We ran HSE on triclinic GeMg$_4$Sb$_8$Sn$_3$ (P1, #1) and found that its calculated E$_g$^dir is 0.943 eV.
When tetragonal Br$_4$CuIn (I-4, #82) is calculated with AM05, the enthalpy of formation is -0.7 eV per atom.
When Zn3Pt2Ga4 (C2/m) is calculated with GGA-PBEsol, the density of states N(E) averaged over approximately E$_F$ ± 0.2 eV is 0.271 states/eV per atom.
We ran r²SCAN on rhombohedral Pb$_2$Sn$_2$Te$_5$Zn (R3m, #160) (remark: doubtful: this method may have relaxed the cell to another structure than the given one) and found that its enthalpy of formation is -0.3 eV per atom.
We ran GGA-PBEsol on tetragonal Cd$_4$PbS$_3$Se$_2$ (I4mm, #107) and found that its enthalpy of formation is -0.5 eV per atom.
When monoclinic AuS$_2$Sr (C2/m, #12) is calculated with GGA-PBEsol, the enthalpy of formation is -1.1 eV per atom.
When tetragonal CdHgTe$_2$ (P4/mmm, #123) is calculated with GGA-PBEsol, the Debye temperature (elastic) is 181.8 K.
We ran r2SCAN+rVV10 on cubic IrNbV$_4$ (F-43m, #216) and found that its density of states N(E) averaged over approximately E$_F$ ± 0.2 eV is 1.215 states/eV per atom.